First-principles data

With r2SCAN, we obtain for CrAl3Mg2S8 [#166] a nearest neighbours (Mg–S) of 2.41 Å, a nearest neighbours (Al–S) of 2.43 Å and a nearest neighbours (Cr–S) of 2.43 Å.